First-principles data

Task: estimate the r²SCAN+rVV10 result for Cs2PdTe2 (space group Immm, No. 71).
Answer: formation energy -0.98 eV/atom

Q: What does HSE06+D3 give for HgMo2Te4 (space group P-3m1, No. 164)?
A: The formation energy is -0.27 eV/atom.